At the r2SCAN+rVV10 level, Hf2Co2Au in P4/mbm, tetragonal (remark: doubtful: it includes the strain energy of another functional's geometry) shows a formation energy of -0.35 eV atom⁻¹.
At the vdW-DF3-opt1 level, ordered Mg0.75Zn0.25Ga in Immm, orthorhombic (remark: doubtful: it includes the strain energy of another functional's geometry) shows a formation energy of -0.08 eV atom⁻¹.
At the r²SCAN level, VW7Mo4Pd4 in I4mm shows a formation energy of 0.05 eV atom⁻¹.
According to r²SCAN, Zr6Mn7 in R-3m has a formation energy of 0.15 eV atom⁻¹.
At the PBEsol level, Ba3AsPO2Se6 in P3m1, trigonal shows a formation energy of -1.40 eV atom⁻¹.
According to PBEsol, trilithium tantalate in Pmn21, orthorhombic has a formation energy of -2.53 eV atom⁻¹.
According to vdW-DF3-opt1, In8GaBi2 in Immm, orthorhombic (remark: doubtful: it includes the strain energy of another functional's geometry) has a formation energy of 0.03 eV atom⁻¹.
According to SG4, PdAuAgIn in I-4m2, tetragonal has a formation energy of -0.28 eV atom⁻¹.
At the MACE-MPA-0 (machine-learned potential) level, CaIr2SiGe in P4/nmm shows a formation energy of -0.78 eV atom⁻¹.
According to mBEEF, Na2HfI6 in R-3, rhombohedral (remark: doubtful: it includes the strain energy of another functional's geometry) has a formation energy of -1.30 eV atom⁻¹.
According to PBEsol, LiAuH2 in R-3m, rhombohedral has a formation energy of -0.27 eV atom⁻¹.
At the r²SCAN level, alpha-BiSeO3Cl shows a formation energy of -1.10 eV atom⁻¹.
At the HSE06 level, Mg2PtSn in P4/mmm, tetragonal (remark: doubtful: it includes the strain energy of another functional's geometry) shows a formation energy of -0.57 eV atom⁻¹.
According to MACE-MPA-0 (machine-learned potential), AuRhGeSe4 in Imma has a formation energy of -0.26 eV atom⁻¹.
According to AM05, Au3CuGa2 in Pmmn, orthorhombic (remark: doubtful: it includes the strain energy of another functional's geometry) has a formation energy of -0.12 eV atom⁻¹.
According to HSE06, ordered In0.4Al0.6P0.2As0.8 in Cm, monoclinic has a formation energy of -0.52 eV atom⁻¹.
At the PET-OMat-S (machine-learned potential) level, ScCuPb in P-62m, hexagonal shows a formation energy of -0.22 eV atom⁻¹.
At the revTPSS level, CsRbAg6Se4 in Cm (remark: doubtful: it includes the strain energy of another functional's geometry) shows a formation energy of -0.39 eV atom⁻¹.
According to r²SCAN, Zr3CuP in Cmcm, orthorhombic has a formation energy of -0.67 eV atom⁻¹.
According to optB88-vdW, Mn3Co2IrSi6 in C2/m (remark: doubtful: it includes the strain energy of another functional's geometry) has a formation energy of -0.29 eV atom⁻¹.
At the PBEsol level, ZrNbFeCo3 in R3m, rhombohedral shows a formation energy of -0.26 eV atom⁻¹.
According to WC, MgZr2Sn in I4/mmm, tetragonal (remark: doubtful: it includes the strain energy of another functional's geometry) has a formation energy of -0.36 eV atom⁻¹.
According to r²SCAN, Fe4Co2PtNi9 in Pmmm, orthorhombic has a formation energy of -0.15 eV atom⁻¹.
At the SG4 level, MgCd4Zn3S8 in Cm (remark: doubtful: it includes the strain energy of another functional's geometry) shows a formation energy of -0.70 eV atom⁻¹.